{"compound": "orthorhombic strontium hafnate", "space_group": "Pnma", "system": "point defect Y_{Sr}, 1 in 8", "method": "GGA-PBEsol", "energy of substitution [eV]": 1.2}
{"compound": "wurtzite boron phosphide", "space_group": "P6_3mc", "system": "point defect Pd_{B}, 1 in 36", "method": "GGA-PBEsol", "remark": "doubtful", "energy of substitution [eV]": 3.2}